Computed values

Cl on O's site in amorphous In-Ga-Zn oxide (In:Ga:Zn = 1:3:6) (at an O site originally bonded to Ga at 1.82 Å, Zn at 1.87 Å, Zn at 1.94 Å, Fermi level at the conduction band minimum, against ½Cl2 and ½O2) was studied in HSE06 (relaxed in HSE06) (remark: a learned potential made the glass; not checked against measurements; one site in one model; the ion has left its site, so it's more like an interstitial near a neutral vacancy), where its formation energy (charge -1) equals 2.24 eV.
Within optB88-vdW//rev-vdW-DF2, CH3C(CH2)O adsorbed on Mo(110) (remark: the same calculation in rev-vdW-DF2 missed its lab check) is found to have a formation energy (against CH4(g), H2O(g) and H2(g)) of 0.97 eV.